Simulation summary

Cd3S2Te [Cm] by HSE06 -> theoretical bandgap 1.4 eV
Al6TeO12 [R-3] by SOGGA11 -> mean electronic dielectric constant ε∞ 3.552, n∞ (orientational average) 1.885, Δn (ne − no) -0.019
ordered Hf0.5Zr0.5Ga [C2] by PBEsol -> average DOS within approximately ±0.4 eV of the Fermi level 0.598 states/eV per atom
TbNaTe2 [R-3m] by HSE06 -> theoretical bandgap 1.7 eV